Computed values

1. Pd2Si [P63/mmc], on the lattice of Co2Si: GGA-PBEsol calculated band gap 0.00 eV [observed: unstrained Pd2Si (P-62m): band gap = 0 eV (a metal, no gap)]
2. LaCu2BiO2Se2 [Cmm2], on the lattice of LaCu2BiO2Te2: r²SCAN calculated band gap 0.57 eV
3. chalcopyrite ZnGeAs2 [I-42d], +2.4% uniaxial strain along [100]: GGA-PBEsol elastic strain energy 2.896 meV/atom, applied uniaxial stress (σ > 0 for tension) 1.780 GPa
4. Ti5Ga2C3 [R-3m]: GGA-PBEsol density of electronic states g(E) within roughly 0.2 eV on either side of the Fermi level 0.324 states/eV per atom